Compound; Symmetry; System; Method; Remark; Result
TiCu3O4; Cm; (010) surface, 7.3 Å film; HISS; doubtful: it includes the strain energy of another functional's geometry; surface energy 0.59 J/m²
Ti6WO12; No. 148; -; PBEsol; -; net magnetic moment 0.32 μB per atom
Ca6TiO8; No. 225; neutral Ti on the Ca site (TiCa), 30 atoms/cell; r²SCAN; -; "net spin moment of the cell 2 μB; largest spin moment on one atom 1.206 μB"
CoNi5; No. 38; -; r²SCAN; -; "lattice constant a 4.030 Å; lattice constant b 2.448 Å; lattice constant c 12.82 Å"
zincblende AlAs; No. 216; Sn substituting for Al (SnAl), x_Sn = 6.25%; LDA; doubtful; "net spin moment of the cell 0.323 μB; largest spin moment on one atom 0.046 μB"
TiMnO4 (100) surface; No. 119; thickness t = 3.7 Å; HSE06; -; largest spin moment on one atom 2.491 μB
Ta4Ag7PdCu4; No. 107; -; r²SCAN; -; "density 12.16 g/cm³; mean distance to the nearest neighbour 2.709 Å; lattice constant a 5.588 Å; lattice constant c 16.09 Å; mean distance from Ag to its 12 nearest neighbours 2.818 Å; mean distance from Pd to its 12 nearest neighbours 2.786 Å"
Nb2WMo6 (001) surface; No. 12; thickness t = 9.8 Å; r²SCAN; -; density of states within about 0.2 eV of the Fermi level 0.794 states/eV per atom
Ta3Mo; I4/mmm; neutral Ta vacancy (site 3 of 3), 32-atom cell; PBEsol; -; density of states within about 0.4 eV of the Fermi level 1.048 states/eV per atom
InGa2Al5P8; No. 6; B substituting for Al (BAl) (site 3 of 5), substitution level 1/10; SevenNet-0 (machine-learned potential); -; substitution energy 1.89 eV
KSb2Se4; P-1; S substituting for Se (site 1 of 4), 1 in 16; PBEsol; -; "theoretical widest gap near the Fermi level 0.930 eV; theoretical gap between filled and empty levels 0.930 eV"
In6AlGaPtO8; No. 216; -; r²SCAN; -; volume 14.7 Å³ per atom
MgSc2Co (110) surface; No. 123; thickness t = 6.6 Å; HISS; doubtful; work function 3.47 eV
Ta4AlGe; P4/mcc; Nb substituting for Ta, 1 in 16; r²SCAN; -; "lattice constant a 6.274 Å; lattice constant c 5.159 Å; mean distance from the doped site to its 15 nearest neighbours 3.074 Å; change in volume per atom 0.124 %"
EuI2; No. 61; -; PBEsol; -; "theoretical widest gap near the Fermi level 0.943 eV; theoretical gap between filled and empty levels 0.943 eV"
Co2AgAl; No. 156; -; PET-OMat-S (machine-learned potential); -; volume 13.6 Å³ per atom
VFeGa; No. 107; -; MACE-MPA-0 (machine-learned potential); -; lowest optical phonon at the zone centre (negative if imaginary) 152.1 cm⁻¹
HfRhPtIn (100) surface; No. 119; thickness t = 4.2 Å; HSE06; -; work function 4.11 eV
MoCo3; Pmmn; (100) surface, 6.0 Å film; r2SCAN+rVV10; doubtful; "density of states within about 0.2 eV of the Fermi level 0.906 states/eV per atom; spin polarisation near the Fermi level -18.52 %; largest spin moment on one atom 1.459 μB"
BaMg6Sn2; P4/mmm; Al substituting for Mg (14-fold site), 1 in 24; r²SCAN; doubtful; substitution energy 0.33 eV
Y2Sc5InN8; No. 123; neutral vacancy on the N sublattice (VN) (next to 2 In, 2 Sc and 2 Y), supercell size: 32 atoms, reference: pure elements; LDA; doubtful: it includes the strain energy of another functional's geometry; formation energy 2.31 eV
SmRh; Pm-3m; -; PBEsol; -; theoretical band gap 0.00 eV
Heusler VNi2Al (110) surface; -; thickness t = 4.1 Å; mBEEF; -; density of states within about 0.2 eV of the Fermi level 0.826 states/eV per atom
Rb2ZrCl4Br2; No. 12; -; HSE06; doubtful; mean electron effective mass 2.17 electron masses